Calculated properties

[r2SCAN with spin–orbit coupling] V2Co9Al in P4/mmm: anisotropy constant K = 0.22 MJ/m³, magneto-crystalline anisotropy energy E_MCA = 0.017 meV per magnetic atom, μ₀H_a = 0.80 T, magnetic hardness parameter κ = 0.75, upper bound on (BH)_max = 99 kJ/m³
[r2SCAN] Pd3AuO6 in Cmmm, 197Au Mössbauer spectrum: QS(Au) = -2.19 mm/s, gold electric field gradient (V_zz) = -19.9 ×10²¹ V/m², η of the EFG at Au = 0.48
[r2SCAN+rVV10] Ga(010) deposited on YF₃(010) (β-YF3 structure): interfacial distance = 2.92 Å
[HSE06 with spin–orbit coupling] Cu2BeSnS4 in I-42m: thermopower S (undoped, c direction, 600 K) = -114 μV K⁻¹
[r2SCAN with spin–orbit coupling] Cs2EuCl4 in I4/mmm: Eu orbital magnetic moment (spin quantization axis along c) = -0.003 μ_B
[r2SCAN] Fe₂PdAu intermetallic in P4/mmm, #123: gold electric field gradient (V_zz) = 3.21 ×10²¹ V/m², η of the EFG at Au = 0.00, magnitude of the Au quadrupole coupling constant = 42.5 MHz, Au NQR frequency ν_NQR (highest line) = 21.3 MHz
[DD-RSH-CAM] TlAlGeS₃ in P2₁/m, #11, Mn_Ge: trap level E_t − E_v (0/2-) = 1.02 eV, trap depth E_c − E_t (0/2-) = 0.19 eV
[G0W0 from HSE06] monazite-type SrCrO₄, using the r²SCAN-relaxed structure: calculated minimum vertical gap between the valence and conduction bands = 5.41 eV
[r2SCAN with HSE06 band edges] karrooite (MgTi₂O₅), Nb_Ti, growth conditions most conducive to defect formation (remark: further charges may be stable): formation energy with the Fermi level at midgap = -1.39 eV
[r2SCAN] a-Sr₀.₉Ga₀.₁O₁.₀₅/GaN interface (remark: a learned potential made the glass): density ρ of the insulating film = 4.398 g/cm3, insulator ε_∞ = 3.296
[r2SCAN] chromium nitride Cr₂N in I4₁/amd, #141: T_CW = -1190 K
[r2SCAN] iridium selenide Ir₃Se₈ in R-3, #148, Mössbauer signal from 193Ir nuclei: QS(Ir) = 1.64 mm/s, iridium electric field gradient (V_zz) = 9.58 ×10²¹ V/m², η of the EFG at Ir = 0.83
[r2SCAN] CaZn₃In intermetallic in Cmme, #67: modulus of rigidity (G) = 24.4 GPa, universal anisotropy factor A_U = 0.49
[r2SCAN+rVV10] potassium iridium phosphide KIrP in P4/nmm, #129, Mössbauer signal from 193Ir nuclei: QS(Ir) = 1.35 mm/s, iridium electric field gradient (V_zz) = 8.77 ×10²¹ V/m², η of the EFG at Ir = 0.00
[r2SCAN+U+rVV10] NiS₂O₆F₂ in P-3, #147, T = 300 K: lattice thermal conductivity κ_L in the a direction = 4.2 W/m-K, lattice thermal conductivity along the b axis = 4.2 W/m-K, LTC along the c-axis = 1.1 W/m-K
[HSE06] 3R-MoSe2 in R3m, Se vacancy, site 3a at 0 0 0.42: acceptor ionization energy (0/-) = 0.76 eV, trap depth E_c − E_t (0/-) = 0.65 eV, trap level E_t − E_v (-/2-) = 1.20 eV, trap depth E_c − E_t (-/2-) = 0.21 eV
[r2SCAN] RhIrPt2 in R3m: iridium electric field gradient (V_zz) = 4.35 ×10²¹ V/m², η of the EFG at Ir = 0.00, magnitude of the Ir quadrupole coupling constant = 85.9 MHz, Ir NQR frequency ν_NQR (highest line) = 43.0 MHz
[r2SCAN] barium magnesium manganese oxide BaMg₄Mn₆O₁₅ in Im-3m, #229: magnetic Curie temperature = 301 K, MFA critical temperature T_c = 532 K, T_CW = 532 K, stiffness constant D in the magnon dispersion E = Dq² = 100 meV Å², exchange stiffness constant = 3.1 pJ/m
[r2SCAN with spin–orbit coupling] YCoZn in C2/m: m_orb(Y) for M ∥ [0.05 0 1] = -0.009 μ_B, m_orb(Co) for M ∥ [0.05 0 1] = 0.077 μ_B, Y orbital magnetic moment (spin quantization axis along b) = -0.009 μ_B
[r2SCAN] ScMgIr2Ga2 in P-3m1: iridium electric field gradient (V_zz) = 18.8 ×10²¹ V/m², η of the EFG at Ir = 0.00, magnitude of the Ir quadrupole coupling constant = 371 MHz, Ir NQR frequency ν_NQR (highest line) = 186 MHz
[r2SCAN] Sc₂(SeO₃)₂(SeO₄) in P2₁/c, #14, T = 300 K: median phonon MFP for thermal transport = 5.5 nm, median relaxation time of heat-carrying phonons = 2.3 ps
[r2SCAN+rVV10 with HSE06 band edges] monolayer BiOI/W(111) (remark: the sheet didn't stay whole; this method failed a lab check: a barrier's change between two contacts, against spectra): n-SBH = -0.745 eV
[HSE06] cobalt fluoride CoF₃ in P3₁21, #152: calculated bandgap = 4.28 eV
[r2SCAN with HSE06 band edges] ordered Sn₀.₅Ge₀.₅O₂ in I4₁md, #109, Geᵢ, growth conditions most conducive to defect formation (remark: further charges may be stable): formation energy with the Fermi level at midgap = -0.38 eV
[r2SCAN] La₃IrGa intermetallic in C2/m, #12, Mössbauer signal from 193Ir nuclei: QS(Ir) = -1.23 mm/s, iridium electric field gradient (V_zz) = -7.29 ×10²¹ V/m², η of the EFG at Ir = 0.77
[r2SCAN with spin–orbit coupling] Li₂In₂GeS₆ in Cc, #9, positive charge carriers (holes): max. power factor/τ (T = 600 K) = 20 ×10¹⁰ W/(m K² s), max. power factor/τ (T = 900 K) = 28 ×10¹⁰ W/(m K² s)
[r2SCAN] HfTi4Os in C2/m: magnitude of the Os quadrupole coupling constant = 166 MHz, Os NQR frequency ν_NQR (highest line) = 85.7 MHz
[r2SCAN with HSE06 band edges] rutile MgF₂ in P4₂/mnm, #136, Sc_Mg, growth conditions most conducive to defect formation: formation energy (charge 0, Fermi level at VBM) = 1.09 eV
[DD-RSH-CAM] Zn2TiO4 in P4322, interstitial H: donor ionization energy (+/0) = 1.12 eV, trap depth E_c − E_t (0/-) = 0.12 eV
[r2SCAN with HSE06 band edges] BaNb2O6 in Pbam, Cl on O's site, site 4h at 0.2 0.54 0.5 (remark: further charges may be stable): donor ionization energy (+/0) = 0.43 eV
[r2SCAN+rVV10] Ba4AsS2 in Cmcm: magnetic moment per atom = 0.00 μB per atom
[r2SCAN+rVV10 with HSE06 band edges] C18H12Lu2O14 in P-1, Cl on O's site, site 2i at 0.36 0.55 0.33, in equilibrium with the phases into which the crystal would decompose (remark: further charges may be stable): formation energy (charge +1, Fermi level at VBM) = -0.64 eV